First-principles data

Calculations on a Ba dopant on a Sr site in KSr2Nb3O9 (P-3m1) (1 in 4) with PBEsol+DMFT yield a max. long-lived d moment (PM state) of 0.150 μ_B and a maximum short-time (τ = 0) d-shell moment of 1.447 μ_B. Calculations on Co substituting for Li in LiCaGaN2 (P21/c) (25% Co) with PBEsol+DMFT yield a max. long-lived d moment (PM state) of 1.886 μ_B and a maximum short-time (τ = 0) d-shell moment of 1.966 μ_B. Calculations on a (0001)-oriented slab of Mn2Bi3 (about 9 Å thick, with Re for the outermost Mn) with PBEsol+DMFT yield a max. long-lived d moment (PM state) of 3.192 μ_B and a maximum short-time (τ = 0) d-shell moment of 3.393 μ_B. With PBEsol+DMFT, we obtain for the (110) surface of Rb3CrH6 (Fm-3m) (6.2 Å film) a max. long-lived d moment (PM state) of 3.327 μ_B and a maximum short-time (τ = 0) d-shell moment of 3.502 μ_B. Calculations on C substituting for P in Ta4CoP (P4/mcc) (1 in 4) with PBEsol+DMFT yield a max. long-lived d moment (PM state) of 0.102 μ_B and a maximum short-time (τ = 0) d-shell moment of 1.452 μ_B. With PBEsol+DMFT, we obtain for a Zr dopant on a Sc site in Sc3Ir2CoSn3 (P-62m) (1 in 9) a max. long-lived d moment (PM state) of 0.378 μ_B and a maximum short-time (τ = 0) d-shell moment of 1.399 μ_B. Calculations on Ru substituting for Cu in stannite Cu2HgSiTe4 (I-42m) (1 in 8) with PBEsol+DMFT yield a max. long-lived d moment (PM state) of 1.456 μ_B and a maximum short-time (τ = 0) d-shell moment of 1.905 μ_B. Calculations on the (110) surface of MgTaRu2 (Fm-3m) (6.6 Å film) with PBEsol+DMFT yield a max. long-lived d moment (PM state) of 0.107 μ_B, a maximum short-time (τ = 0) d-shell moment of 1.460 μ_B and a quasiparticle mass renormalization of 1.160. With PBEsol+DMFT, we obtain for RuFeP4 (P2/m) a max. long-lived d moment (PM state) of 0.135 μ_B and a maximum short-time (τ = 0) d-shell moment of 1.577 μ_B. Calculations on Mg13Mn (C2/m) with PBEsol+DMFT (remark: not the ground state) yield a max. long-lived d moment (PM state) of 3.019 μ_B and a maximum short-time (τ = 0) d-shell moment of 3.210 μ_B. Calculations on a neutral vacancy on the Nb sublattice in NbFe2 (Fd-3m) (24-atom cell) with PBEsol+DMFT yield a max. long-lived d moment (PM state) of 1.061 μ_B and a maximum short-time (τ = 0) d-shell moment of 2.095 μ_B. With PBEsol+DMFT, we obtain for Sc7RuN8 (P4/mmm) (far pair) a max. long-lived d moment (PM state) of 0.480 μ_B and a maximum short-time (τ = 0) d-shell moment of 1.516 μ_B. Calculations on Mn4FeNi5 (P2/m) with PBEsol+DMFT yield a max. long-lived d moment (PM state) of 2.251 μ_B and a maximum short-time (τ = 0) d-shell moment of 2.590 μ_B. With PBEsol+DMFT, we obtain for a Br dopant on a Se site (next to 2 Au and 1 Mn) in MnAuSe4 (P2/m) (6.25% Br) a max. long-lived d moment (PM state) of 2.557 μ_B and a maximum short-time (τ = 0) d-shell moment of 2.918 μ_B. With PBEsol+DMFT, we obtain for neutral O in an interstitial position in D03 triiron aluminide (32-atom cell) a max. long-lived d moment (PM state) of 2.312 μ_B and a maximum short-time (τ = 0) d-shell moment of 2.606 μ_B. With PBEsol+DMFT, we obtain for L12-ordered CoPt3 a max. long-lived d moment (PM state) of 1.762 μ_B and a maximum short-time (τ = 0) d-shell moment of 1.986 μ_B. Calculations on SrPbCuO3 (C2/c) with PBEsol+DMFT yield a max. long-lived d moment (PM state) of 0.103 μ_B, a maximum short-time (τ = 0) d-shell moment of 0.702 μ_B and a quasiparticle mass renormalization of 1.265. With PBEsol+DMFT, we obtain for a Rh dopant on a Co site (site 5 of 5) in Co5Ni3Ag2 (P3m1) (20% Rh) a max. long-lived d moment (PM state) of 1.566 μ_B and a maximum short-time (τ = 0) d-shell moment of 1.863 μ_B. With PBEsol+DMFT, we obtain for a neutral Al vacancy in NbAlC (P4/nmm) (48-atom cell) a max. long-lived d moment (PM state) of 0.110 μ_B and a maximum short-time (τ = 0) d-shell moment of 1.677 μ_B. With PBEsol+DMFT, we obtain for a neutral vacancy on the vanadium sublattice in Ti2VCN2 (I4mm) (30-atom cell) a max. long-lived d moment (PM state) of 0.420 μ_B and a maximum short-time (τ = 0) d-shell moment of 1.803 μ_B. With PBEsol+DMFT, we obtain for Pt3Pd (P63/mmc) a max. long-lived d moment (PM state) of 0.105 μ_B, a maximum short-time (τ = 0) d-shell moment of 0.785 μ_B and a quasiparticle mass renormalization of 1.045. With PBEsol+DMFT, we obtain for the (100) surface of Fe4Pt2Pd3 (C2/m) (4.0 Å film) a max. long-lived d moment (PM state) of 3.024 μ_B and a maximum short-time (τ = 0) d-shell moment of 3.105 μ_B. With PBEsol+DMFT, we obtain for Ta4V3C7 (R-3m) a max. long-lived d moment (PM state) of 0.185 μ_B and a maximum short-time (τ = 0) d-shell moment of 1.761 μ_B. Calculations on V6W5Mo (Immm) with PBEsol+DMFT yield a max. long-lived d moment (PM state) of 0.126 μ_B, a maximum short-time (τ = 0) d-shell moment of 1.789 μ_B and a quasiparticle mass renormalization of 1.121.